Calculated properties

crystal; space group; method; remark; formation energy [eV per atom]; experiment
orthorhombic GeSi5; #44; DFT-LDA; -; 0.01; -
orthorhombic ordered NbS1.5Te0.5; #44; PET-OMat-S (machine-learned potential); doubtful: it includes the strain energy of another functional's geometry; -0.86; -
orthorhombic PSe2F; #38; PET-MAD-S 1.6 (machine-learned potential); -; -0.54; -
orthorhombic InBNP; #25; rev-vdW-DF2; -; 0.57; -
rhombohedral AlGaO3; #161; SevenNet-l3i5 (machine-learned potential); -; -2.41; -
monoclinic ordered Sn0.25Ge0.75S; #12; PET-OMAD-S (machine-learned potential); -; -0.32; -
trigonal PbGe2C; #156; rev-vdW-DF2; -; 0.53; -
trigonal Ge3N4; #159; PET-MAD-S 1.6+D3(BJ) (machine-learned potential); -; -0.24; Ge3N4 (phase not stated): formation enthalpy = -15.1 kcal/mol, or -0.0935 eV/atom (298 K)